Formula; Theory; Remark; Separation work with plain, relaxed crystal surfaces as the final state [J/m2]
(41-51) twin in TaN (WC prototype); r2SCAN; "not checked against measurements; a lower structure may exist"; 3.31